DFT results

MgSnO3 (11-20) (R3c, rhombohedral), 10.5 Å film / DFT-HSE06 / calculated minimum vertical band gap: 2.786 eV
Cu2InAlS2Se2 (100) (C2, monoclinic), 13.8 Å film / DFT-HSE06 / calculated minimum vertical band gap: 2.110 eV
Ag2GeTe3 (Cc), (010) surface, 6.7 Å film / DFT-HSE06 / calculated minimum vertical band gap: 1.388 eV
MgAs2, thin (001)-oriented layer, about 8 Å thick, with P for the outermost As / HISS / calculated minimum vertical band gap: 2.008 eV
MgCd3STe3 (11-20) (R3m, rhombohedral), 11.2 Å film / DFT-HSE06 / calculated minimum vertical band gap: 2.256 eV
half-Heusler ScNiSb (110), 6.4 Å film / DFT-HSE06 (remark: doubtful: the run may have ended in a false, metastable or unconverged electronic or spin state) / calculated minimum vertical band gap: 0.264 eV
SrCa2Te3 (010) (Immm, orthorhombic), 6.4 Å film / HSE03 / calculated minimum vertical band gap: 2.651 eV
CaAg2S2 (11-20) (P-3m1, trigonal), 4.1 Å film / DFT-r2SCAN / calculated minimum vertical band gap: 1.585 eV
Cd2HgSSe2 (Cmc2_1, orthorhombic) / DFT-PBEsol / calculated minimum vertical band gap: 0.193 eV
SrMg2F6 (11-20) (P-31m, trigonal), 5.2 Å film / TASK (remark: doubtful: the result may have an error that comes from the set-up or the analysis) / calculated minimum vertical band gap: 8.800 eV
Sr2TiO3F2 (P4/nmm), (100) surface, 9.4 Å film / DFT-HSE06 / calculated minimum vertical band gap: 4.750 eV
MgCdSSe (010) (Pm, monoclinic), 18.7 Å film / HSE12 / calculated minimum vertical band gap: 3.198 eV
HfSi2C3 (100) (Imm2, orthorhombic), 8.0 Å film / DFT-HSE06 / calculated minimum vertical band gap: 1.611 eV
In2HfSiO7 (010) (Cm, monoclinic), 13.2 Å film / DFT-HSE06 / calculated minimum vertical band gap: 4.290 eV
Ga2AlN2P (100) (Imm2, orthorhombic), 10.2 Å film / DFT (LDA) / calculated minimum vertical band gap: 1.734 eV
GaSb (001) (P4_2/mnm, tetragonal), 6.5 Å film / DFT-HSE06 / calculated minimum vertical band gap: 0.828 eV; vs observed: bulk GaSb (sphalerite, F-43m): band gap = 0.72 eV
Cs2KRhCl6 (Fm-3m), (110) surface, 11.2 Å film / DFT (LDA) / calculated minimum vertical band gap: 1.157 eV
Ca2N2I (C2/c), (010) surface, 8.1 Å film / DFT-HSE06 / calculated minimum vertical band gap: 1.630 eV
BaH4O2Br2 (C2/c) / DFT-HSE06 / calculated minimum vertical band gap: 5.671 eV
GeS2 (Fdd2, orthorhombic) / TPSS / calculated minimum vertical band gap: 2.718 eV
SrYAgSe3 (100) (P2_1/m, monoclinic), 8.0 Å film / HSEsol / calculated minimum vertical band gap: 2.123 eV
SrTcO3, thin (110)-oriented layer, about 10 Å thick (on the ordered crystal's own axes), with Se for the outermost O / TASK / calculated minimum vertical band gap: 0.816 eV
antifluorite Mg2C (111), 9.4 Å film / DFT-HSE06 / calculated minimum vertical band gap: 1.239 eV
WMoS2Te2 (Pm, monoclinic), two-dimensional (2D) nanosheet, 1 layer / rVV10 / calculated minimum vertical band gap: 1.276 eV